At the GGA-PBEsol level, Va_N^0 (site 2 of 2) in Zr3N2 in R3m (35-atom cell) shows a mean density of states in a window of roughly ±0.4 eV centred on EF of 0.608 states/eV per atom. At the r²SCAN level, Rh8LiSn15 in Imm2 shows a unit-cell edge length a of 9.157 Å, a lattice constant b of 11.35 Å and a lattice constant c of 9.028 Å. At the HSE level, Va_In^0 (next to 3 Bi and 9 In) in In5Bi in R32 (24-atom cell) shows a mean density of states in a window of roughly ±0.4 eV centred on EF of 0.441 states/eV per atom. According to HSE, In_Ge in CaRh2GeP in I4mm (11.1% In) has a mean density of states in a window of roughly ±0.4 eV centred on EF of 0.305 states/eV per atom. According to GGA-PBEsol, PbGeO4 in Pnc2 has a formation energy per atom of -1.27 eV per atom. At the r²SCAN level, Ca4In3 in R-3 shows a unit-cell edge length a of 14.64 Å, a lattice constant c of 6.684 Å, a density of 4.053 g/cm3, a nearest-neighbor distance averaged over all atoms of 3.253 Å and a closest atom–atom distance of 3.174 Å. According to LDA, a sheet of HfSTe in P3m1 (2 layers) has a mean density of states in a window of roughly ±0.2 eV centred on EF of 0.221 states/eV per atom. At the r²SCAN level, Ag substituting for Pt (12-fold site) in Sc2Pt3CuSi4 in P-4m2 (1 in 12) shows a ΔE_sub of 2.06 eV. At the HISS+SOC level, HfPt2S6 in R-3 shows a calculated minimum direct band gap of 2.782 eV and a hole effective mass mh* harmonically averaged over directions of 0.914 m_e. According to WC, the (010) face of ZnGePAs in Cc (3.9 Å film) has an ionization potential of 5.55 eV. According to HSE, MnRh5Cu2 in I4/mmm has a magnetization M of 0.40 μ_B/atom. At the r2SCAN+rVV10 level, the (110) face of MgTiCuIn in P4mm (6.4 Å film) shows a mean density of states in a window of roughly ±0.2 eV centred on EF of 0.915 states/eV per atom. According to HSE, the (100) face of BaMgBiF in P4/nmm (13.9 Å film) has an E_vac − E_CBM of 2.18 eV. At the r²SCAN level, the (10-10) face of Ta2Co3Sn in P6_3/mmc (12.9 Å film) shows a vacuum work function of 4.46 eV. At the GGA-PBEsol level, the (110) face of Zr2RuZn in P4/mmm (4.6 Å film) shows a vacuum work function of 3.94 eV. At the GGA-PBEsol level, neutral interstitial vanadium in MgMnVP2O8F2 in P-1 (30-atom cell) (remark: doubtful) shows a calculated max. energy gap near EF of 0.395 eV. At the r²SCAN level, Va_Ni^0 in NiIn5 in I4/mcm (24-atom cell) shows a mean density of states in a window of roughly ±0.4 eV centred on EF of 0.362 states/eV per atom. According to r²SCAN, Rh4Ag5 in I4/mmm has a calculated VBM–CBM gap of 0.00 eV. According to r²SCAN, Be_Si (site 1 of 5) in silicon carbide in P3m1 (5% Be) has a unit-cell edge length a of 3.072 Å, a lattice constant c of 12.60 Å, an average distance from the dopant site to its 4 nearest neighbors of 1.918 Å and a relative change in volume per atom of -0.262 %. At the AM05 level, HfZr2SnO8 in P-42m shows a mean atomic volume of 11.2 Å³/atom. At the HSEsol level, Ca_i^0 in Ca6Sn2NF in Fm-3m (30-atom cell) (remark: doubtful: the moment doesn't fit the electron count, so bands are partly filled on this k-mesh) shows a calculated max. energy gap near EF of 0.359 eV, a calculated energy gap between occupied and unoccupied states of 0.000 eV, a net spin magnetisation per cell of 1 μB and a largest atomic spin magnetic moment of 0.111 μB. According to HSE, Bi_i^0 in Y6PdBi2 in P31m (27-atom cell) (remark: doubtful: a label or description may not fit the structure that was computed) has a mean density of states in a window of roughly ±0.4 eV centred on EF of 0.828 states/eV per atom. According to MS-B86bl, MgLaRu in P31m has a mean density of states in a window of roughly ±0.4 eV centred on EF of 0.597 states/eV per atom. According to LDA, Va_As^0 (site 2 of 3) in AlB3PAs3 in Pm (32-atom cell) has a mean density of states in a window of roughly ±0.4 eV centred on EF of 0.121 states/eV per atom.